Simulation summary

| Crystal | Space group | System | Theory | Calculated max. energy gap near EF [eV] | Calculated E_LUMO − E_HOMO [eV] | expt. |
|---|---|---|---|---|---|---|
| triclinic Cd5Zn5S2Te8 | P1, triclinic | - | HSE06 | 1.198 | 1.198 | - |
| monoclinic SiGe | C2/c, monoclinic | - | PBEsol | 0.444 | 0.444 | Si0.5Ge0.5 (alloy, amorphous): optical gap 1.43 eV (film, hydrogenated a-Si,Ge:H, about 50 at.% Ge, magnetron sputtered, Tauc plot) |
| orthorhombic HfSnS4 | Imma, orthorhombic | antimony on the sulfur site (next to 1 Hf and 2 Sn), substituted fraction x = 1/16 | WC | 0.644 | 0.000 | - |
| antifluorite magnesium silicide | - | - | r²SCAN | 0.439 | 0.439 | band gap 0.78 eV (antifluorite) |